First-principles data

Compound & Space group & System & Functional & Remark & Result \\
\hline
amorphous In-Ga-Zn-O (In:Ga:Zn = 3:1:2) & - & O atom (neighbours Zn at 1.95 Å (which has 4 O), In at 2.01 Å (6 O), In at 2.06 Å (6 O); 2.41 Å from the defect) at an O vacancy with one H 3.6 Å away (charge -1; as H on metal; the missing O was bonded to 3 In and 1 Ga; the metals nearest to the vacant site are Zn at 1.5 Å, Ga at 1.6 Å, In at 2.5 Å, Zn at 2.8 Å and Zn at 3.5 Å) & HSE06 on r²SCAN geometries & such values missed their lab check; a learned potential made the glass; it may ionize in a larger cell; metals trap two of the electrons, and in HSE06 such forms are almost never as stable as charge +1 & ¹⁷O QCC (C_Q) 4.05 MHz; quadrupolar asymmetry parameter ηQ 0.86 \\
a free-standing (10-10) film of 6 cation layers cut from wurtzite (P63mc) GaN & - & 2×1 cell, bare, doped with 1 Y for Ga per 33 Å² cell, dopants in the second cation layer & one-shot HSE06 on r²SCAN+rVV10 orbitals and geometries & the same calculation in r2SCAN+rVV10 missed its lab check & Y seg. energy vs. mid-slab position (favourable when negative) -0.210 eV per Y \\
hydroxylated α-cristobalite SiO₂(101) (single silanols, 4.9 OH/nm²) & - & band of the O-H stretch of weakly hydrogen-bonded OH bonded to Hf and Si (one mode per cell) at the reacting site after the step B-O-H* + Hf(NMe2)4 → B-O-Hf(NMe2)3* + HNMe2 (earlier: BCl3 binds at O-H and loses Cl as HCl, then H2O replaces the grafted group's Cl with OH, releasing HCl (twice)), lateral cell size 1.6 nm² & r²SCAN+rVV10 & the product may have lower forms & average length of the stretching bonds 0.974 Å; Cartesian spring constant between the bonded atoms along the internuclear axis 43.8 eV/Å²; H-bond contact distance between H and N 2.28 Å \\
nitrided SiO₂ film on the Si(001) substrate & - & Si atom (bonded to 1 F at 1.61 Å and 3 Si at 2.33 to 2.37 Å; bonded to the added F; 0.6 Å into the Si from the interface) at a Si dangling bond (backed by three Si, a model of the Pb1 centre) with added F (charge 0; at the interface) in a stack & hybrid DFT (HSE06) & one small model of the interface & ground-state Si partial charge from intrinsic atomic orbitals 0.55 e \\
amorphous In-Ga-Zn oxide (In:Ga:Zn = 2:1:2) & - & Ga atom (bonded to 4 O at 1.79 to 1.94 Å), defect-free, quenched sample 7 & DFT (r2SCAN) & such values missed their lab check; a learned potential made the glass & gallium-71 quadrupolar coupling C_Q 33.0 MHz; quadrupolar asymmetry parameter ηQ 0.47 \\
diamond cubic Si & - & Se substitutional paired with a Pt substitutional, charge +1, spin 1/2, about C1 symmetry, nucleus: Si with 1 Pt at 2.32 Å and 3 Si at 2.33 to 2.41 Å, 2.32 Å from the atom with the most spin & PBEsol on HSE06 geometries & sensitive to the k-mesh & local spin population from Voronoi analysis 0.050 electrons \\
Mo diffusion along the coincident-site Cu(111)/Si₃N₄(0001) heterointerface (β-Si₃N₄) & - & 9:1 coincidence cell, rotation angle 0°, Si₃N₄ strained by -0.3% and -0.3% & DFT-PBEsol & the same calculation in r2SCAN missed its lab check; an idealized interface & substitutional Mo energy relative to the most stable Mo site there 0.00 eV; energy of substitutional Mo paired with an Cu-site vacancy, relative to the lowest-energy Mo state there 0.54 eV; relative stability of the Mo interstitial/interstitialcy (energy above the lowest-energy Mo state there) 0.41 eV \\
α-quartz GeO₂ & - & B in an interstitial position, in the lowest-lying minimum on its diffusion path & DFT-PBEsol & depends on the cell's size; a rival form or path lies close; not checked against measurements & lowest principal value of the force dipole tensor at defect charge q = +3, Fermi level at the top of the valence band (positive when it dilates the crystal) -6.5 eV; intermediate principal value of the elastic dipole tensor (positive = expansive) for charge state +3, Fermi level at the VBM -0.4 eV; most positive principal value of the elastic dipole tensor for charge state +3, Fermi level pinned at the VBM (positive for an expansive defect) 1.6 eV \\
reaction ZrCp2Cl2* → ZrCp2Cl* + Cl* on Al-terminated D023-ZrAl3(110) & - & - & rev-vdW-DF2 & this method puts whole depositions too far uphill & reaction energy for separately adsorbed reactants and products -0.54 eV \\
the gas-phase ligand exchange In(CH3)Cl2 + Al(CH3)3 → In(CH3)2Cl + Al(CH3)2Cl & - & - & ωB97X-D3(BJ) & - & In-C bond length in the first product (bond formed by the reaction) 2.12 Å; BO_Mayer(In–C) of the new bond in product 1 1.06; Hirshfeld atomic charge of indium in product 1 0.62 e; r(Al–Cl) for the bond formed in the second product 2.11 Å; Mayer bond index for the Al-Cl bond formed in the second product 1.14; Hirshfeld (stockholder) charge on the second product's Al atom 0.58 e \\
NV & P-6m2 & vacancy-assisted Y migration, on the V sublattice, in a pair with one V vacancy & DFT (r2SCAN) & not checked against measurements; a structure wasn't relaxed in its final electronic state; activation energies built on it missed their lab check & migration barrier within the (001) plane 2.81 eV; Em (3D), upper bound 3.30 eV; highest transition-state energy among the impurity hops, referenced to the ground-state impurity–vacancy complex 1.02 eV \\
amorphous In-Ga-Zn oxide (In:Ga:Zn = 2:3:1) & - & mean spectrum of 8 random O atoms, defect-free, quenched sample 6, 1 eV broadening, energy scale calibrated to ZnO's measured peak & r²SCAN with a full core hole & not checked against measurements; a learned potential made the glass & absorption cross-section at the only O K-edge peak 1.06 Mb \\
gaseous tBuNH2 & - & name: tert-butylamine & binary-encounter-Bethe (BEB) theory on G0W0 levels//ωB97X-D3(BJ) & not checked against measurements & Maxwell-averaged electron ionisation rate coefficient ⟨σv⟩ at Te = 2 eV 2.6e-16 m³/s; Maxwell-averaged electron ionisation rate coefficient ⟨σv⟩ at Te = 3 eV 2.3e-15 m³/s; Maxwell-averaged electron ionisation rate coefficient ⟨σv⟩ at Te = 5 eV 1.7e-14 m³/s; Maxwell-averaged electron ionisation rate coefficient ⟨σv⟩ at Te = 10 eV 9.5e-14 m³/s \\
clean AlAs (110) facet & - & neutral N atom on As's site, 1.36 nm² slab cell & ωB97M-V//r²SCAN+rVV10 & r2SCAN+rVV10 missed its lab check & E(top layer) − E(layer 6) -0.47 eV; E_seg(6→2), negative = favourable -0.37 eV; segregation energy from the sixth atomic layer to the third atomic layer, negative if favourable 0.11 eV; ΔE_seg (L6 → L4), <0 favourable -0.04 eV \\
the gas-phase ion-pair formation e⁻ + GeCl3(SMe) → GeCl3⁻ + SMe⁺ (rearranged) + e⁻ & - & - & B2GP-PLYP-D3(BJ)//ωB97X-D3(BJ) & not checked against measurements & thermodynamic threshold energy at 0 K 7.18 eV \\
pristine Ru(0001) & - & gain peak (mostly the N-H stretch of NH bonded to three Ru) in the infrared difference spectrum (after less before, reacting groups only, field normal to the surface, 20 cm-1 line width) of the step NH2* → NH* + H* (earlier: NH2 is adsorbed alone), lateral cell size 1.0 nm² & r²SCAN+rVV10 & not checked against measurements; the product may have lower forms & increase in infrared intensity per cell (equivalent single line of the same height) 24 km/mol \\